Simulation summary

Compound, Symmetry, Functional, min. optical phonon freq. at Γ (imag. as negative) [cm^-1], Orientation-averaged phonon thermal conductivity at 300 K [W/mK], Basal-plane (⊥ c) lattice thermal conductivity at T = 300 K [W/mK], Lattice contribution to the c-axis thermal conductivity at 300 K [W/mK], Average lattice thermal conductivity of the isotopically pure crystal at 300 K [W/mK]
CuPt-ordered InAlP2, No. 160, r2SCAN, 82.67, 42.04, 47.82, 30.48, 42.24